First-principles data

a shorted capacitor of polar (Pca21) Hf0.5Zr0.5O2 (001) between Ti-ended TiN(111) electrodes, 8 cation planes thick, ordered alloy, rock-salt TiN strained to fit the film, abrupt single-domain model, polarization counted from cubic fluorite, with W in place of the metal of the electrode's first plane at its top interface, polarized away from the top interface, at the interface that the polarization points toward
functional: r²SCAN+rVV10
remark: not checked against measurements; the film became distorted at an interface; the film reconstructed here
areal density of contacts from the film's O to the electrode's Ti: 22.7 per nm²
shortest length of contacts from the film's O to the electrode's Ti: 2.09 Å
mean length of contacts from the film's O to the electrode's Ti: 2.18 Å
areal density of contacts from the film's Hf to the electrode's Ti: 12.6 per nm²
shortest length of contacts from the film's Hf to the electrode's Ti: 2.87 Å
mean length of contacts from the film's Hf to the electrode's Ti: 3.28 Å